Computed values

At the HSE06 level, Nb incorporated on the Si sublattice (Nb_Si) in hafnon (hafnium silicate) shows a distance between Nb and its nearest neighbor O in the -4 charge state of 1.98 Å, an off-centre displacement of the Nb atom at charge -4 of 0.45 Å, a distance between Nb and its nearest neighbor O in the -5 charge state of 2.01 Å and an off-centre displacement of the Nb atom at charge -5 of 0.51 Å.